Computed values

Formula  Space group  System  Functional  Remark  Result
CsCr₅S₈  C2/m  pressure: 0.5 GPa  r2SCAN meta-GGA  -  largest spin moment on one atom 3.086 μB
CuAg₂PCl₆  R3  -  BLYP+D3  doubtful: it includes the strain energy of another functional's geometry  energy of formation -0.66 eV/atom